DFT results

Ge2S5Sc2 [P-3m1], sheet, 2L by DFT (LDA) → ionization potential 6.09 eV
Janus SnSSe [P3m1], sheet, 2 layers by HSE06@PBE (remark: doubtful) → ionization potential 6.30 eV